DFT results

When ordered Ba0.5Sr0.5ZnGe (P-3m1, #164) is calculated with DFT (r2SCAN), the enthalpy of formation is -0.61 eV/atom.
We ran SOGGA11-X on ordered KBeP0.5As0.5 (P-6m2, #187) and found that its calculated VBM–CBM gap is 3.22 eV.
We ran DFT-PBEsol on RuAuZn2 (Fm-3m, #225) and found that its lowest zone-centre optic mode frequency (negative when imaginary) is 143.9 cm^-1, its dimensionless electron–phonon coupling λel-ph is 0.094 and its electron mean free path λ (300 K) is 26.20 nm.
When TiSb2Rh9 (P-3m1, #164) (using the TiV2Rh9 cell parameters) is calculated with DFT (r2SCAN) (remark: without LO-TO splitting), the top zone-centre optical mode is 291 cm^-1.